Task: estimate the DFT-PBEsol result for B$_{3}$N$_{2}$P in Imm2, #44 ((100) plane strained biaxially by +3.6%, remaining dimensions unchanged).
Answer: ΔE vs. the undeformed cell 43.35 meV atom⁻¹ and mean in-plane stress (negative in compression) 23.50 GPa

Q: What does DFT-r2SCAN give for wurtzite InN in P63mc (-2.4% uniaxial strain along [11-20], other dimensions held)?
A: The ΔE vs. the undeformed cell is 6.440 meV atom⁻¹ and the applied uniaxial stress (σ > 0 for tension) is -5.592 GPa.

Q: What does MACE-MPA-0 (machine-learned potential) give for Co$_{2}$PdSn$_{4}$ in R$\bar{3}$m, #166 ((0001) plane strained biaxially by +2.25%, remaining dimensions unchanged)?
A: The ΔE vs. the undeformed cell is 12.33 meV atom⁻¹ and the mean in-plane stress (negative in compression) is 4.259 GPa.

Q: What does DFT-PBEsol give for α-divanadium pentoxide in Pmmn, #59 ((100) plane strained biaxially by +3%, remaining dimensions unchanged)?
A: The ΔE vs. the undeformed cell is 9.596 meV atom⁻¹ and the mean in-plane stress (negative in compression) is 3.730 GPa.